Compound	Case	Method	Remark	Intrinsic-atomic-orbital (IAO) charge of Zr (ground state) [e]
orthorhombic Hf0.5Zr0.5O2(100)/amorphous SiO2 stack	Zr atom (bonded to 1 N at 2.02 Å and 7 O at 2.12 to 2.54 Å; bonded to the added N; 1.4 Å into the orthorhombic Hf0.5Zr0.5O2 from the interface) at an O vacancy with added N (charge +1; 0.6 Å into the orthorhombic Hf0.5Zr0.5O2 from the interface) in a stack	HSE06	one small model of the interface; the alloy is an ordered stand-in; includes a wider rearrangement of the stack	1.54